rev-vdW-DF2 run on solid Ti2(C5Me5)2F6, crystalline molecular solid, P21/c symmetry, primitive-cell Z = 6 finished: mean Ti-F bond length = 1.935 Å, mean Ti-C bond length = 2.366 Å, mean bridged Ti-Ti distance = 3.325 Å, shortest intermolecular C-H contact = 2.59 Å, shortest intermolecular F-H contact = 2.29 Å, shortest intermolecular H-H contact = 2.10 Å